Q: What does r2SCAN+rVV10 give for AgPtTe4 [No. 10]?
A: The width of hyperbolic range is 0.00 eV and the mean interband ε2 from 800 to 2500 nm is 46.

Q: What does r2SCAN meta-GGA give for Y2Pd3Ag2 [No. 12]?
A: The width of hyperbolic range is 0.00 eV and the mean interband ε2 from 800 to 2500 nm is 33.

Q: What does r2SCAN+rVV10 give for La6SbS5 [No. 12]?
A: The width of hyperbolic range is 0.00 eV and the mean interband ε2 from 800 to 2500 nm is 11.

Task: estimate the r2SCAN meta-GGA result for Pd2Si [No. 129].
Answer: width of hyperbolic range 0.00 eV and mean interband ε2 from 800 to 2500 nm 32

Task: estimate the r2SCAN meta-GGA result for Ca4Mg3 [P6/mmm].
Answer: width of hyperbolic range 0.00 eV and mean interband ε2 from 800 to 2500 nm 22

Task: estimate the r2SCAN meta-GGA result for Ca5RhPd4 [No. 123].
Answer: width of hyperbolic range 0.00 eV and mean interband ε2 from 800 to 2500 nm 37

Q: What does r2SCAN meta-GGA give for Sr2Zn2In [No. 65]?
A: The width of hyperbolic range is 0.00 eV and the mean interband ε2 from 800 to 2500 nm is 34.

Task: estimate the r2SCAN meta-GGA result for La2PdPt [No. 166].
Answer: width of hyperbolic range 0.00 eV and mean interband ε2 from 800 to 2500 nm 16

Task: estimate the r2SCAN meta-GGA result for InSn5 [No. 65].
Answer: width of hyperbolic range 0.00 eV and mean interband ε2 from 800 to 2500 nm 47

Q: What does r2SCAN meta-GGA give for Y2Sn3Sb [No. 141]?
A: The width of hyperbolic range is 0.00 eV and the mean interband ε2 from 800 to 2500 nm is 42.

Task: estimate the r2SCAN meta-GGA result for Ba2Cu5Zn12 [No. 166].
Answer: width of hyperbolic range 0.00 eV and mean interband ε2 from 800 to 2500 nm 66

Q: What does r2SCAN meta-GGA give for AcAg4Cd2 [No. 139]?
A: The width of hyperbolic range is 0.00 eV and the mean interband ε2 from 800 to 2500 nm is 38.

Q: What does r2SCAN meta-GGA give for LaMg9Ag3 [No. 12]?
A: The width of hyperbolic range is 0.00 eV and the mean interband ε2 from 800 to 2500 nm is 52.

Q: What does r2SCAN meta-GGA give for Cu2PdSi [No. 119]?
A: The width of hyperbolic range is 0.00 eV and the mean interband ε2 from 800 to 2500 nm is 21.

Task: estimate the r2SCAN meta-GGA result for YPt2ZnGa [No. 119].
Answer: width of hyperbolic range 0.00 eV and mean interband ε2 from 800 to 2500 nm 39

Q: What does r2SCAN meta-GGA give for La2AgAu [No. 26]?
A: The width of hyperbolic range is 0.00 eV and the mean interband ε2 from 800 to 2500 nm is 44.

Q: What does r2SCAN+rVV10 give for Y3Te2S [P-3m1]?
A: The width of hyperbolic range is 0.00 eV and the mean interband ε2 from 800 to 2500 nm is 22.

Task: estimate the r2SCAN meta-GGA result for BaPt2B [No. 46].
Answer: width of hyperbolic range 0.00 eV and mean interband ε2 from 800 to 2500 nm 22

Q: What does r2SCAN meta-GGA give for Cu4GaGe [No. 63]?
A: The width of hyperbolic range is 0.00 eV and the mean interband ε2 from 800 to 2500 nm is 46.

Task: estimate the r2SCAN meta-GGA result for CaPd2Si2 [P4/nmm].
Answer: width of hyperbolic range 0.00 eV and mean interband ε2 from 800 to 2500 nm 39

Q: What does r2SCAN meta-GGA give for Ca4Pd3Au [No. 25]?
A: The width of hyperbolic range is 0.00 eV and the mean interband ε2 from 800 to 2500 nm is 23.

Task: estimate the r2SCAN meta-GGA result for Y6MgZn2 [No. 71].
Answer: width of hyperbolic range 0.00 eV and mean interband ε2 from 800 to 2500 nm 41

Q: What does r2SCAN meta-GGA give for La4InGa2 [No. 166]?
A: The width of hyperbolic range is 0.00 eV and the mean interband ε2 from 800 to 2500 nm is 40.

Q: What does r2SCAN meta-GGA give for Nb2V2W3 [No. 12]?
A: The width of hyperbolic range is 0.00 eV and the mean interband ε2 from 800 to 2500 nm is 46.

Task: estimate the r2SCAN meta-GGA result for CaLaPt8B2 [No. 191].
Answer: width of hyperbolic range 0.00 eV and mean interband ε2 from 800 to 2500 nm 38

Q: What does r2SCAN meta-GGA give for Fe3Co3Si2 [No. 160]?
A: The width of hyperbolic range is 0.00 eV and the mean interband ε2 from 800 to 2500 nm is 7.3.

Q: What does r2SCAN meta-GGA give for IrPtZn6 [No. 69]?
A: The width of hyperbolic range is 0.00 eV and the mean interband ε2 from 800 to 2500 nm is 39.

Q: What does r2SCAN meta-GGA give for SrLa4Ag5 [No. 123]?
A: The width of hyperbolic range is 0.00 eV and the mean interband ε2 from 800 to 2500 nm is 27.

Task: estimate the r2SCAN meta-GGA result for LaPdPO [No. 129].
Answer: width of hyperbolic range 1.29 eV and mean interband ε2 from 800 to 2500 nm 2.7

Q: What does r2SCAN meta-GGA give for SrNiZn [No. 187]?
A: The width of hyperbolic range is 0.00 eV and the mean interband ε2 from 800 to 2500 nm is 22.

Q: What does r2SCAN meta-GGA give for Mg3Au2Ga4 [C2/m]?
A: The width of hyperbolic range is 0.00 eV and the mean interband ε2 from 800 to 2500 nm is 45.

Task: estimate the r2SCAN meta-GGA result for YCo3Ga2 [No. 191].
Answer: width of hyperbolic range 0.00 eV and mean interband ε2 from 800 to 2500 nm 43